First-principles data

Formula; Case; Theory; Remark; ω_max(Γ) [cm^-1]
δ1-MoN; biaxially strained by -1.5% in the (0001) plane; PET-OMat-S (machine-learned potential); without LO-TO splitting; 447